Compound, Theory, Remark, ΔE of reaction with adsorbates at infinite separation [eV]
Ru(0001): BHOC(CH3)(CHC(CH3)(O))* -> BOC(CH3)(CHC(CH3)(O))* + H*, RPBE//rev-vdW-DF2, not checked against measurements, 0.01